According to r2SCAN, a free-standing [2-1-10] NW (diameter 1.35 nm) of Al3Ir [P63/mmc, hexagonal] (Al30Ir10 per period, 40 atoms in total) has a bond deficit of the ideal cut normalised to the bulk bond count (r_cut = 3.06 Å) of 19 % and a proportion of under-coordinated atoms in the unrelaxed, as-cut geometry of 55 %.